Simulation summary

* C13H17F2N5O2Pt (#2): BEEF-vdW (remark: doubtful) hole effective mass (harmonic mean over directions) 1.036 mₑ
* CuGaAs2Se6 (P-31c): HSE06+D3(BJ) theoretical energy band gap 0.69 eV
* Cu2HgS4Si (#121): DFT-PBEsol volume per atom 18.9 Å^3/atom
* CrF6Fr (#166), spins alternating (10-11) planes: DFT-HSE06 largest on-site spin moment 1.019 μ_B
* GeSeTe (#71), at 3 GPa: DFT (LDA) theoretical energy band gap 0.00 eV
* BIr3La (#221): DFT-PBEsol density 15.60 g/cc, mean nearest-neighbour distance 2.307 Å, cell length a 4.261 Å, average nearest-neighbor distance at the 12-coordinate La site 3.013 Å
* OSr2Te (#129), at 2 GPa: DFT-r2SCAN volume per atom 26.3 Å^3/atom
* Hg2PbSe4Zn (#160), on the lattice of PbHg2ZnS4: PBEsol0 theoretical energy band gap 1.77 eV